formula; case; theory; remark; threshold recoil energy E_th [eV]; minimum recoil energy for ejection over the removal energy at frozen geometry
Si(111), with one H on each top Si atom, then modified (added H: 1.7 per nm²); recoil ejection of SiH from the surface, kick along the outward normal to the group SiH as a whole, which has 3 Si-Si bonds to the surface and whose Si lies 1.50 Å below the highest atom, 1.15 nm² cell at 0 K; r2SCAN molecular dynamics; this method missed its lab check on differences between elements' cohesive energies; 9.64; 1.33
β-Si3N4(0001) with 6.0 F and 6.0 NH per nm²; recoil ejection of N from the surface, nitrogen at a depth of 1.13 Å from the slab's highest atom, attached through 3 N–Si bonds, recoiling perpendicularly outward, 0 K, 1.50 nm² cell; r2SCAN molecular dynamics; not checked against measurements; 13.7; 1.17